DFT results

[DFT (LDA)] B2 ZrRu (space group Pm-3m): average DOS within approximately ±0.2 eV of the Fermi level = 0.310 states/eV per atom, average band velocity magnitude at E_F = 6.507 10⁵ m/s
[revPBE] PbB2CGe (space group Ima2): average DOS within approximately ±0.2 eV of the Fermi level = 0.174 states/eV per atom